DFT results

Tetrakis(dimethylamido)titanium adsorbed on amorphous TiO2 with 4.1 OH per nm² (1.46 nm² cell) was studied in transition-state theory on rev-vdW-DF2//r2SCAN+rVV10 (remark: not checked against measurements; one patch of a glass that a learned potential made), where its Arrhenius activation energy Ea,des for desorption of the intact molecule, T = 250 °C equals 1.29 eV, its log10 of the molecular desorption rate constant in s⁻¹ at 150 °C equals 8.9 and its log10 of the molecular desorption rate constant in s⁻¹ at 250 °C equals 11.9.